formula & case & functional & remark & result \\
\hline
amorphous SiO2 with 4.1 OH per nm² & etch step (*O)2Si(OH)2 + HF(g) → (*O)SiF(OH)2 + *OH (HF breaking the Si-O back bond, with a neighbouring group of the surface as the proton's relay), at a site where one Si atom starts bonded to O at 1.60, O at 1.63, O at 1.64, O at 1.64 Å, 1.45 nm² cell & r2SCAN+rVV10 & one patch of a glass that a learned potential made; one site of one small amorphous model; the surface is metastable, as it has a lower form & ν_imag of the transition state (lower bound) 60 cm⁻¹ \\
uncovered (110) face of molybdenum & Cl atom (bonded to 3 Mo of the surface; one of 3 alike) of the adsorbed product of the step MoCl3* → MoCl2* + Cl* (earlier: MoCl5 dissociates at its bond to Cl, then the fragment gives Cl to the face), coverage 0.89 per nm² & r2SCAN ΔSCF on r2SCAN+rVV10 geometries & its lab check passed, but had no case like this; the product may have lower forms & Cl 2p3/2 core-level binding energy relative to EF (calibrated against one experimental peak) 199.34 eV \\